{"compound": "zinc-blende GaP", "space_group": "F-43m", "system": "hole carriers", "method": "HSE06+SOC", "maximum PF/τ at 300 K [×10¹⁰ W/(m K² s)]": 14, "maximum PF/τ at 600 K [×10¹⁰ W/(m K² s)]": 42, "maximum PF/τ at 900 K [×10¹⁰ W/(m K² s)]": 76}
{"compound": "CuPt-ordered InGaAs2", "space_group": "R3m", "method": "r2SCAN+rVV10", "mean on-site force constant Φ_ii of In [N/m]": 153, "mean on-site force constant Φ_ii of Ga [N/m]": 133, "mean on-site force constant Φ_ii of As [N/m]": 163}
{"compound": "YAgSeS", "space_group": "P2_1", "method": "DFT (r2SCAN)", "largest electro-optic tensor element r_ij [pm/V]": 1.31, "(n³r)_max [pm/V]": 26.9, "largest n³r divided by the dielectric constant along the field [pm/V]": 1.56}
{"compound": "SrInAsO", "space_group": "P6_3mc", "system": "T/K = 300", "method": "DFT (r2SCAN)", "third-order anharmonic force in classically sampled thermal configurations as a percent of the harmonic force": 20, "100 × τ_4ph⁻¹/τ_total⁻¹ for heat-carrying modes": 10, "wave-like tunneling share of κ_L in percent": 1}
{"compound": "Te2O5", "space_group": "P2_1", "system": "hole carriers", "method": "HSE06+SOC", "Seebeck coefficient at 300 K and a carrier concentration of 1e+18 cm⁻³ [uV/K]": 688, "Seebeck coefficient at 300 K and a carrier concentration of 1e+19 cm⁻³ [uV/K]": 490, "Seebeck coefficient at 300 K and a carrier concentration of 1e+20 cm⁻³ [uV/K]": 294, "Seebeck coefficient at 300 K and a carrier concentration of 1e+21 cm⁻³ [uV/K]": 110}
{"compound": "CaAu2GeSe4", "space_group": "I222", "system": "hole carriers", "method": "r2SCAN+SOC", "remark": "The undoped crystal's own electrons and holes change the coefficient by 10 μV/K or more up to 10¹⁸ per cm³ at 900 K, and the second set's often at heavier doping and lower temperature too. Those values hang on the gap, and on giving electrons and holes the same relaxation time. r2SCAN usually makes a gap too narrow. HSE06 gives these bands a gap of 1.52 eV", "Seebeck coefficient at 600 K and a carrier concentration of 1e+18 cm⁻³ [uV/K]": 541, "Seebeck coefficient at 600 K and a carrier concentration of 1e+19 cm⁻³ [uV/K]": 344, "Seebeck coefficient at 600 K and a carrier concentration of 1e+20 cm⁻³ [uV/K]": 158, "Seebeck coefficient at 600 K and a carrier concentration of 1e+21 cm⁻³ [uV/K]": 42}
{"compound": "DyPt3B", "space_group": "P4mm", "method": "r2SCAN+SOC", "remark": "The undoped crystal's own electrons and holes change the coefficient by 10 μV/K or more up to 10²¹ per cm³ at 300 K, up to 10²¹ at 600 K and up to 10²¹ at 900 K, and the second set's often at heavier doping and lower temperature too. Those values, of which some even have their sign reversed, hang on the overlap, and on giving electrons and holes the same relaxation time. r2SCAN can close a real gap. In the DFT code and without spin-orbit coupling, HSE06 gives these bands no gap", "thermoelectric power of the undoped crystal at 300 K [uV/K]": -1, "thermoelectric power of the undoped crystal at 600 K [uV/K]": -1, "thermoelectric power of the undoped crystal at 900 K [uV/K]": 0}
{"compound": "PrInO3 perovskite", "method": "DFT (r2SCAN)", "static k value": 20.2}
{"compound": "epsilon-Bi2O3", "space_group": "Pccn", "system": "at 300 K", "method": "DFT (r2SCAN)", "median MFP of heat-carrying phonons [nm]": 11, "median phonon group velocity (heat-carrying modes) [km s⁻¹]": 1.5, "median phonon lifetime (heat-carrying modes) [ps]": 8.5}
{"compound": "α-KNO3", "space_group": "Pnma", "system": "electrons in the conduction band", "method": "HSE06+SOC", "Seebeck coefficient at 900 K and a carrier concentration of 1e+18 cm⁻³ [uV/K]": -727, "Seebeck coefficient at 900 K and a carrier concentration of 1e+19 cm⁻³ [uV/K]": -529, "Seebeck coefficient at 900 K and a carrier concentration of 1e+20 cm⁻³ [uV/K]": -332, "Seebeck coefficient at 900 K and a carrier concentration of 1e+21 cm⁻³ [uV/K]": -152}
{"compound": "Zn3InGaO6", "space_group": "R3m", "method": "DFT (r2SCAN)", "static k value": 10.2}
{"compound": "zircon-type ThGeO4", "system": "T/K = 300", "method": "DFT (r2SCAN)", "a-axis lattice thermal conductivity of a single 100 nm grain [W m-1 K-1]": 6.5, "single-grain lattice thermal conductivity κ_l (b axis, 100 nm grain) [W m-1 K-1]": 6.5, "intragranular κ_lat along the c axis (grain size 100 nm) [W m-1 K-1]": 6.9}
{"compound": "Cd2TeSe", "space_group": "P-4m2", "system": "at 300 K", "method": "r2SCAN+rVV10", "lattice thermal conductivity along the a axis [W m-1 K-1]": 3.6, "κ_lat (b axis) [W m-1 K-1]": 3.6, "phonon thermal conductivity parallel to c [W m-1 K-1]": 3.4}
{"compound": "DyTaO4", "space_group": "C2/c", "system": "T/K = 300", "method": "DFT (r2SCAN)", "median MFP of heat-carrying phonons [nm]": 24, "median phonon group velocity (heat-carrying modes) [km s⁻¹]": 2.7, "median phonon lifetime (heat-carrying modes) [ps]": 7.5}
{"compound": "GeSi2As3", "space_group": "C2/m", "system": "at 300 K", "method": "r2SCAN+rVV10", "κ_L [W m-1 K-1]": 21, "κ_lat without phonon-isotope scattering [W m-1 K-1]": 21, "phonon thermal conductivity for a grain size of 100 nm [W m-1 K-1]": 8.7, "phonon thermal diffusivity D_ph [mm²/s]": 13, "heat capacity at constant volume (C_v) [MJ/(m³ K)]": 1.58, "anharmonic linewidth/frequency (heat-capacity-weighted, %)": 0.39}
{"compound": "schafarzikite-type ZnSb2O4", "system": "electrons in the conduction band", "method": "r2SCAN+SOC", "Seebeck coefficient at 300 K and a carrier concentration of 1e+18 cm⁻³ [uV/K]": -638, "Seebeck coefficient at 300 K and a carrier concentration of 1e+19 cm⁻³ [uV/K]": -440, "Seebeck coefficient at 300 K and a carrier concentration of 1e+20 cm⁻³ [uV/K]": -245, "Seebeck coefficient at 300 K and a carrier concentration of 1e+21 cm⁻³ [uV/K]": -74}